DFT results

Crystal & Space group & System & Theory & Remark & Substitution energy [eV] \\
\hline
orthorhombic calcium gallium oxide Ca₂Ga₂O₅ & No. 46 & P replacing O (P_O) (6-fold site), site fraction 1/20 & DFT (PBEsol) & - & 6.74 \\
theta-MnN & I4/mmm & Mg substituting for Mn, 1 in 16 & PET-OMat-S (machine-learned potential) & - & -1.23 \\
orthorhombic LaNiAuSn₂ intermetallic & No. 67 & Bi replacing Sn (Bi_Sn) (5-fold site), site fraction 1/12 & r2SCAN+SOC & doubtful: it includes the strain energy of another functional's geometry & 0.52 \\
monoclinic ordered W₀.₇₅Mo₀.₂₅S₁.₇₅Se₀.₂₅ & No. 6 & P replacing S (P_S) (site 6 of 7), site fraction 1/28 & rVV10 & - & 1.78 \\
tetragonal ordered Mg₀.₂₅Cd₀.₇₅Po & No. 121 & Ag replacing Mg (Ag_Mg), site fraction 1/4 & GAM & - & 0.81 \\
CdPSe₂S & - & Br replacing Se (Br_Se) in a sheet, site fraction 1/12 & HSE06 hybrid DFT & doubtful & 0.76 \\
bixbyite In2O3 & Ia-3 & Sr substituting for In (site 2 of 2), 1 in 16 & DFT (PBEsol) & - & -0.17 \\
hexagonal ordered In₀.₅Ga₀.₅Se & No. 187 & Br replacing Se (Br_Se) (site 2 of 4), site fraction 1/24 & vdW-DF2 & doubtful & 0.23 \\
orthorhombic iron aluminum silicide FeAl₃Si₂ & No. 60 & As replacing Si (As_Si), site fraction 1/8 & MACE-MPA-0 (machine-learned potential) & - & 0.24 \\
orthorhombic HfIrAl₂ intermetallic & No. 63 & Au replacing Ir (Au_Ir), site fraction 1/8 & MACE-MPA-0 (machine-learned potential) & - & 1.08 \\
cubic Y₂PdGa intermetallic & No. 225 & Hf replacing Y (Hf_Y), site fraction 1/16 & HSE06 hybrid DFT & - & 0.42 \\
monoclinic ZrAg₅ intermetallic & No. 12 & Au replacing Ag (Au_Ag) (next to 12 Ag), site fraction 1/30 & SOGGA11 & doubtful: it includes the strain energy of another functional's geometry & -0.14 \\